Computed values

Si diffusion along the Σ3(111)[11̄0] symmetric tilt GB in bcc W / RPBE (remark: the same calculation in r2SCAN missed its lab check) / migration activation energy E_m of interstitial(cy) Si parallel to [11̄0] 2.20 eV / migration activation energy E_m of interstitial(cy) Si parallel to [112̄] 2.20 eV
Si diffusion along the Mo(110)/Ta-terminated WC-type TaN(0001) coincidence interface, matched at 15:14 surface cells, rotated by 0.4°, TaN strained by 1.4% and -0.7% / RPBE (remark: the same calculation in r2SCAN missed its lab check; an idealized interface; may depend on the cell's width) / migration activation energy E_m of interstitial(cy) Si parallel to [1̄11] 2.67 eV